Calculations on monoclinic FeRu (#12) with DFT-PBEsol yield a density of states within about 0.4 eV of the Fermi level of 1.132 states/eV per atom, a Drude plasma energy (mean over directions) of 7.113 eV and a resistivity times mean free path, ρλ (mean over directions) of 4.726 10⁻¹⁶ Ω m².
Calculations on orthorhombic TaWC2 (#25) with DFT-PBE yield a density of states within about 0.4 eV of the Fermi level of 0.556 states/eV per atom.
Calculations on a N substitutional on C (next to 4 Si) in trigonal GeSi2C2Sn (#156) (substitution level 1/8) with DFT (LDA) yield a density of states within about 0.4 eV of the Fermi level of 0.111 states/eV per atom.
With r2SCAN+SOC, we obtain for a Sn substitutional on As (next to 6 Sc) in cubic ThSc3As4 (#221) (x_Sn = 6.25%) a density of states within about 0.4 eV of the Fermi level of 0.263 states/eV per atom.
With r2SCAN+D3(BJ), we obtain for a Br substitutional on Te (site 7 of 8) in monoclinic MoW3Te8 (#6) (x_Br = 6.25%) a density of states within about 0.4 eV of the Fermi level of 0.245 states/eV per atom.
With DFT-PBE, we obtain for a Pb substitutional on Al in cubic CoAl3 (#221) (substitution level 1/24) a density of states within about 0.4 eV of the Fermi level of 0.465 states/eV per atom.
Calculations on trigonal WVS2Se2 (#156) with PBE+D3(BJ) yield a density of states within about 0.4 eV of the Fermi level of 0.300 states/eV per atom, a spin polarisation near the Fermi level of -19.83 % and a largest spin moment on one atom of 0.652 μB.
Calculations on S substituting for C in LaB4C2 (Amm2) (1 in 8) with DFT-PBEsol yield a density of states within about 0.4 eV of the Fermi level of 0.140 states/eV per atom.
With DFT-PBEsol, we obtain for tetragonal Ti2Nb2CN3 (#139) a density of states within about 0.4 eV of the Fermi level of 0.404 states/eV per atom and an energy of mixing from TiNbN2 and TiNbC2 in the P4/mmm structure of -14.23 meV/atom.
Calculations on a B substitutional on C in rock-salt vanadium(IV) carbide (#225) (substitution level 1/16) with DFT (LDA) yield a density of states within about 0.4 eV of the Fermi level of 0.529 states/eV per atom.
With PBE+D3(BJ), we obtain for 2H-tantalum disulphide (remark: doubtful) a density of states within about 0.4 eV of the Fermi level of 0.615 states/eV per atom.
With PW91, we obtain for hexagonal SrCuP (#194) a density of states within about 0.4 eV of the Fermi level of 0.146 states/eV per atom.
With AM05, we obtain for Sr substituting for Ba in Ba3N (P63/mcm) (1 in 18) a density of states within about 0.4 eV of the Fermi level of 0.861 states/eV per atom.
With DFT-PBEsol, we obtain for B11 TiAg (#129) a density of states within about 0.4 eV of the Fermi level of 0.584 states/eV per atom.
With DFT-PBE, we obtain for orthorhombic Ti2MoWSi8 (#21) a density of states within about 0.4 eV of the Fermi level of 0.362 states/eV per atom and an energy of mixing from TiWSi4 and TiMoSi4 in the F222 structure of -0.207 meV/atom.
With DFT-PBEsol, we obtain for a Bi substitutional on Ta in orthorhombic TaNbP2 (#25) (substitution level 1/8) a density of states within about 0.4 eV of the Fermi level of 0.348 states/eV per atom.
Calculations on rhombohedral NbSiC2 (#160) with DFT (LDA) yield a density of states within about 0.4 eV of the Fermi level of 0.410 states/eV per atom.
Calculations on orthorhombic Fe2CoNi3B6 (#38) with DFT-r2SCAN yield a density of states within about 0.4 eV of the Fermi level of 0.313 states/eV per atom, a spin polarisation near the Fermi level of -2.55 % and a largest spin moment on one atom of 1.647 μB.
Calculations on orthorhombic nickel trialuminide (#65) with DFT-PBE yield a density of states within about 0.4 eV of the Fermi level of 0.417 states/eV per atom.
Calculations on orthorhombic AlGaAsN (#25) with DFT-PBE yield a density of states within about 0.4 eV of the Fermi level of 0.142 states/eV per atom.
Calculations on a N substitutional on C (site 5 of 6) in trigonal ZrNb3Si2C6 (#156) (x_N = 4.17%) with DFT-r2SCAN yield a density of states within about 0.4 eV of the Fermi level of 0.261 states/eV per atom.
With DFT-PBEsol, we obtain for an As substitutional on Si in rhombohedral Mn4Si3Ge (#146) (x_As = 16.7%) a density of states within about 0.4 eV of the Fermi level of 0.800 states/eV per atom, a net spin moment of the cell of 6.901 μB and a largest spin moment on one atom of 1.155 μB.
Calculations on Hf3Ti3C2N4 (Cm) with DFT-PBEsol yield a density of states within about 0.4 eV of the Fermi level of 0.303 states/eV per atom.
With DFT (LDA), we obtain for hexagonal PdNiSi (#189) a density of states within about 0.4 eV of the Fermi level of 0.281 states/eV per atom.